Computed values

crystal; symmetry; case; theory; result
AgAsO4; C2/c, monoclinic; at 300 K; r2SCAN; "50% quantile of the κ_L-weighted phonon frequency distribution for a 100 nm grain size 76 1/cm; 90% quantile of the κ_L-weighted phonon frequency distribution for a 100 nm grain size 214 1/cm"
ZnSc2GeO6; R3; -; r2SCAN; cell volume per atom 11 Å^3/atom